Ni3Sn-type La$_3$Al by r2SCAN+rVV10 → net magnetic moment 0.0 μB per atom
ZrNiBi (space group F-43m) by DFT-r2SCAN → plasma energy in r2SCAN 4.25 eV, resistivity at 300 K of a square wire 8 nm wide in r2SCAN 61.5 μΩ cm, phonon-limited resistivity at 77 K by Ziman's formula in r2SCAN 10.26 μΩ cm, rise of the phonon-limited resistivity with temperature at 300 K in r2SCAN 0.35 % per K, Drude lifetime of the electrons at 300 K 5.2 fs, ratio of the highest to the lowest resistivity by direction in r2SCAN 1